DFT results

r2SCAN run on trigonal CaAl₂C₂ (calcium aluminum carbide) in P3̄m1, trigonal finished: incompressibility = 132 GPa
r2SCAN run on orthorhombic Li₂CuNbSe₂S₂ in Cmm2, orthorhombic, temperature: 300 finished: lattice thermal conductivity along the most conductive direction at 300 K (BTE, r2SCAN) = 8.34 W/(m·K), r2SCAN-BTE orientationally averaged lattice thermal conductivity at 300 K in the isotopically pure limit = 4.46 W/(m·K), Γ_4ph/Γ_total of heat-carrying phonons at 300 K (r2SCAN, BTE) = 22.6 %, phonon mean-free-path at a normalised accumulated thermal conductivity of 0.5 at 300 K (Peierls–Boltzmann equation, r²SCAN) = 60.8 nm, lattice thermal conductivity κa at 300 K from r2SCAN BTE calculations = 2.57 W/(m·K), b-axis κl at T = 300 K obtained by solving the BTE with the r²SCAN functional = 2.32 W/(m·K)